Calculated properties

1. pristine iridium (111) substrate, surface Ir atom (bonded to 9 Ir, and to Ti of the adsorbate; level with the adsorbate-free surface's top heavy atom) beside intact adsorbed TiI4, at a coverage of 0.98/nm²: r2SCAN ΔSCF on r2SCAN+rVV10 geometries (remark: its lab check passed, but had no case like this; partly dissociated, with a bond stretched by over 18%; at best metastable, as a reacted form is lower) Ir 4f7/2 BE (vs. EF, one-point calibration to experiment) 60.52 eV, Ir 4f7/2 chemical shift referenced to the substrate's own Ir 4f7/2 line -0.28 eV, initial-state term of ΔEB(Ir 4f7/2) relative to the substrate line -0.48 eV, ΔBE_final(Ir 4f7/2) vs. substrate peak 0.20 eV